Calculated properties

- N2H4(a) → NH2NH(a) + H(a) on the Mo(110) surface with a preadsorbed chlorine density of 8.9 atoms/nm², slab cell with a surface area of 1.12 nm²: rev-vdW-DF2 (remark: the barrier may be too high, as the path starts above the reactants' lowest state; the layer rearranges into a higher form than its reference, and a lower one may exist) N-H distance in the transition state (breaking bond) 1.34 Å, magnitude of the transition state's imaginary frequency (rigid slab) 1275 cm-1, net Bader charge on the adsorbate in the transition state -0.26 e, zero-point correction to the forward barrier -0.20 eV
- elemental silicon, germanium–vacancy pair, charge +1, spin 1/2, about Cs symmetry, nucleus: Si with 4 Si at 2.35 to 2.36 Å, 3.84 Å from the atom with the most spin, mean of 2 alike: DD-PBE0 on HSE06 geometries (remark: sensitive to the k-mesh; the isotropic part lacks core polarization) isotropic ²⁹Si hyperfine coupling a -25.4 MHz, axial ²⁹Si hyperfine coupling b (A∥ = a + 2b) -4.56 MHz
- cubic copper (#225), unsupported 0.76-nm-thick nanosheet with (110) faces, made, thickness: 6 atomic layers, adsorbate: Cl (ordered, top side only), coverage: 5.5 atoms/nm²: r2SCAN relaxed interlayer spacing (layers 1 and 2 from the top) 1.256 Å, relaxed interlayer spacing (layers 2 and 3 from the top) 1.235 Å, relaxed interlayer spacing (layers 3 and 4 from the top) 1.281 Å
- carbon-depositing step CCHC(C)CHC* → CCHCCHC* + C* on the (10-11) face of ruthenium: RPBE//rev-vdW-DF2 (remark: not checked against measurements) reaction energy (each species adsorbed separately) -0.10 eV
- Sn_Co defect 4.1 Å beneath the Al/Co-terminated (110) surface of CoAl: BEEF-vdW on rescaled rev-vdW-DF2 geometries (remark: the same calculation in rev-vdW-DF2 missed its lab check on pure metals) substitution energy (Sn taken from solid α-Sn, Co returned to ferromagnetic solid Co) 4.04 eV
- the product complex of the gas-phase reaction CoCp2 + Si(OH)4 → Co(OSi(OH)3)Cp + CpH, doublet; second reactant: a molecular model of a silanol, in a model with no Si-H; surface modeled: silica: ωB97M-V//ωB97X-D3(BJ) (remark: not checked against measurements) enthalpy at 298 K relative to the separated reactants 25.1 kJ/mol
- the gas-phase reaction W(NtBu)2F2 → W(NtBu)2F + F: PBE0-D3(BJ) bond dissociation enthalpy at 298 K 558.4 kJ/mol, reaction entropy at 298 K and 1 bar 165 J/(mol K)
- melt-quenched amorphous InGaZnO4 (quench rate 270 K/ps), O atom (of a hydroxyl; neighbours Ga at 1.96 Å (which has 5 O), Ga at 1.99 Å (5 O); H at 0.982 Å; 0.98 Å from the defect) at interstitial H (charge -1; as a hydroxyl; nearest metals Ga at 2.6 Å, Zn at 2.6 Å, Ga at 2.7 Å, Zn at 2.7 Å and In at 3.0 Å): r2SCAN ΔSCF (remark: a learned potential made the glass; it may ionize in a larger cell; metals trap two of the electrons, and in HSE06 such forms are almost never as stable as charge +1; includes a lasting rearrangement of the glass; without the cell's charged background, about 0.2 eV higher per unit of positive charge) core-level O 1s binding-energy shift (relative to its element's mean in the defect-free film) 0.93 eV
- SiH2N(C(CH3)(NCH(CH3)2))(CH(CH3)2)* → iPr-amd* + SiH2* on Co(0001), iPr-amd: N,N'-diisopropylacetamidinate: rev-vdW-DF2 (remark: this method missed its lab check; the barrier may be far too high, as the path may not begin at the reactant's lowest pose; further bonds break past the saddle) activation barrier from the adsorbed reactant 1.09 eV
- Al2O3 (amorphous), reaction Al-O + HF → Al-F + H-O of one molecule with one Al-O bond, local geometry of one bond selected for a low transition state: length 1.88 Å, Al–O–Al angles involving it 94° and 131°, 5 O nearest neighbours at the attacked Al, 3 Al at the leaving O: r2SCAN+rVV10 (remark: a learned potential made the glass; other bonds change too) zero-point correction to the energy of the molecule beside the bond before it reacts (relative to the free gas and the empty glass) 0.05 eV, zero-point correction to the reaction energy (from the free gas and the empty glass) 0.10 eV
- a-InGaZnO (In:Ga:Zn = 1:2:1), In atom (bonded to 6 O; 2.94 Å from the defect) at interstitial H (charge +1; as a hydroxyl; nearest metals Ga at 2.4 Å, In at 2.6 Å, In at 2.7 Å, In at 2.9 Å and In at 3.0 Å): r2SCAN (remark: such values missed their lab check, which had only other elements; a learned potential made the glass) quadrupole coupling C_Q of ¹¹⁵In -112 MHz, field-gradient asymmetry η 0.22
- Mn at the coincidence interface of Cu(111) with two sheets of graphene, one solute atom per 0.66 nm², matched at 12:13 surface cells, rotated by 16.1°, graphene strained by -1.5% and -1.5%: r2SCAN+rVV10 (remark: not checked against measurements; an idealized interface, with no sites tried inside the graphene) segregation energy from a substitutional site in bulk Cu (negative if bound) (most stable site) -0.08 eV
- baddeleyite-type hafnium(IV) oxide, carbon interstitial, M_tot = 1 μ_B at q = +3, M_tot = 0 μ_B at q = +2, metastable state at q = +2: DD-r2SCAN (remark: one charge is never the lowest (negative U)) transition level above valence band (+3/+2) 2.90 eV, transition level below conduction band (+3/+2) 3.68 eV
- the aqueous cleavage of the Si-Si bond of Si(SiH3)(OH)2-SiH3 (a cluster model of silicon) by NH3, 3 further explicit waters, etchant at 1 mol/L, an alternative to the lowest path found, associative path: PBE0-D3(BJ)/SMD//B3LYP-D4 (remark: this method missed its lab check) Gibbs energy barrier at 25 °C (largest rise from the reactants or any minimum reached first) 91.6 kJ/mol
- Y- and F-doped o-HfO2 (Pca2₁), Y on 6.25% of cation sites and F on 3.12% of anion sites, stress-free, Hf30Y2O62F2 SQS supercell, one configuration: r2SCAN+rVV10 volume per cation site 33.52 Å³, mean polar displacement of the anions from their fluorite sites 0.282 Å
- amorphous In-Ga-Zn oxide (In:Ga:Zn = 1:1:2), O atom (bonded to 2 In and 2 Zn; 2.64 Å from the defect) at an O vacancy (charge 0; the missing O was bonded to 3 In and 1 Zn; nearest metals In at 1.8 Å, Zn at 1.8 Å, In at 2.2 Å, In at 2.9 Å and Zn at 3.7 Å): LAK on r2SCAN geometries (remark: such values missed their lab check; a learned potential made the glass) quadrupole coupling C_Q of ¹⁷O 2.17 MHz
- a-Ga2O3, Ga atom (bonded to 4 O; 3.29 Å from the defect) at interstitial H (charge -1; as a hydroxyl; nearest metals Ga at 2.6 Å, Ga at 2.6 Å, Ga at 2.8 Å, Ga at 2.9 Å and Ga at 3.1 Å): r2SCAN (remark: not checked against measurements; a learned potential made the glass; metals trap two of the electrons, and in HSE06 such forms are almost never as stable as charge +1; includes a lasting rearrangement of the glass; without the cell's charged background, about 0.2 eV higher per unit of positive charge; with the core hole its sign may differ) initial-state Ga 1s binding-energy shift (relative to its element's mean in the defect-free film) 0.58 eV, initial-state Ga 1s binding-energy shift (relative to the same atom without the defect) -0.08 eV
- polar Pca2₁ Hf0.5Zr0.5O2 with cation-site fractions of 6.25% Sc and 6.25% Ta, zero stress, single Hf14Zr14Sc2Ta2O64 SQS cell, homogeneous polarization switching with polar and spacer layers interchanged: r2SCAN (remark: not checked against measurements) energy of the reversed state relative to the start, with the dopants left in place 0.9 meV per formula unit, spontaneous polarization (half the charge switched along c) 52.0 μC/cm²
- gallium mononitride, substitutional mercury impurity at the gallium site, spin-polarized, total moment 2 μB at charge state +1 and 1 μB at charge state 0: HISS (remark: such values missed their lab check) relaxation energy (charge +1, from the geometry of charge 0) 0.49 eV, Huang Rhys factor (charge +1, from the geometry of charge 0) 23, effective phonon energy (charge +1, along the +1/0 configuration coordinate) 16 meV, relaxation energy (charge 0, from the geometry of charge +1) 0.66 eV, Huang Rhys factor (charge 0, from the geometry of charge +1) 26, effective phonon energy (charge 0, along the +1/0 configuration coordinate) 21 meV
- organosilica glass (SiCOH) with Si:CH3 = 3:2 (model composition Si27C18O45H54), reaction Si-CH3 + H2 → Si-H + CH4 of one molecule with one Si-CH3 bond, scission of one 1.84 Å bond chosen for its low-energy product, with 3 O and 1 C around the attacked silicon and 3 H and 1 Si around the leaving carbon, whose other bonds lie 107°, 112° and 113° from it: transition-state theory on r2SCAN+rVV10 (remark: not checked against measurements; the glass is a bond-switching model; other bonds change too; no tunnelling or back reaction) log10 of the prefactor in s⁻¹ (including the zero-point term, 25 °C) 10.4, log10 of the rate constant in s⁻¹ (once the molecule is beside the bond, 400 °C) -11.9, log10 of the rate per bond in s⁻¹ (in equilibrium with the gas at 1 bar, 400 °C) -16.3, log10 of the prefactor in s⁻¹ (including the zero-point term, 400 °C) 10.4, log10 of the rate constant in s⁻¹ (once the molecule is beside the bond, 900 °C) -2.5, log10 of the rate per bond in s⁻¹ (in equilibrium with the gas at 1 bar, 900 °C) -6.5
- clean C54-TiSi2(001), Cl atom (bonded to Si, and to Ti of the surface; Cl-Si 2.45 Å, Cl-surface Ti 2.42 Å; one of 2 alike) of intact adsorbed Si2Cl6, coverage 0.64 × 10¹⁴ cm⁻²: r2SCAN ΔSCF on r2SCAN+rVV10 geometries (remark: its lab check passed, but had no case like this; the thin slab distorts; the surface is metastable, as it has a lower form; partly dissociated, with a bond stretched by over 18%; at best metastable, as a reacted form is lower; a bond of the surface opens) core-level Cl 2p3/2 binding energy (from the Fermi level, calibrated to one measured line) 198.90 eV
- α-cristobalite SiO2(101) surface with 4.9 single silanol groups per nm², N atom (in H2HfI2N; bonded to 2 H and Hf; accepting an H bond from O) of the adsorbed product of the step O-HfI3* + NH3 → O-HfI2(NH2)* + HI (earlier: HfI4 binds at O-H and loses I as HI), coverage 0.61 × 10¹⁴ cm⁻²: r2SCAN ΔSCF on r2SCAN+rVV10 geometries (remark: not checked against measurements; the product may have lower forms) core-level N 1s binding-energy shift (relative to N bonded to 3 H in gaseous NH3) -1.68 eV, initial-state part of the N 1s shift (relative to N bonded to 3 H in gaseous NH3) 0.71 eV, final-state (screening) part of the N 1s shift (relative to N bonded to 3 H in gaseous NH3) -2.39 eV
- bare (100)-oriented germanium surface with asymmetric dimers in a primitive (2×2) pattern, C atom (in C5MoO5; bonded to O and Mo; one of 5 alike) of reacted Mo(CO)6 (split into C5MoO5 (on Ge) and CO (on Ge)), coverage 0.78 × 10¹⁴ cm⁻²: r2SCAN ΔSCF on r2SCAN+rVV10 geometries (remark: not checked against measurements; other products may be lower; less sure, as electrons probably drifted into a level that the hole pulls down) core-level C 1s binding-energy shift (relative to C bonded to O and Mo in gaseous hexacarbonylmolybdenum) -2.09 eV, final-state (screening) part of the C 1s shift (relative to C bonded to O and Mo in gaseous hexacarbonylmolybdenum) -2.04 eV
- aqueous cleavage of the Ga-O bond of Ga(OH)2(H2O)-OGa(OH)2(H2O) (a cluster model of Ga2O3) by oxalic acid, 3 additional explicit water molecules, 1 M etchant, pathway in which the metal first binds the incoming group: r2SCAN-D4/SMD//B3LYP-D4 (remark: this method missed its lab check; the metal has fewer neighbors than in many solids, so may react far more easily than its film; the metal may hold too few waters; ωB97M-V's barriers on metals are below measured ones; forms with a further bridge, which can be much lower, were left out) Gibbs energy barrier at 25 °C (largest rise from the reactants or any minimum reached first) 54.5 kJ/mol, log10 of the Eyring rate per bond in s⁻¹ (25 °C, 1 mol/L of etchant) 3.2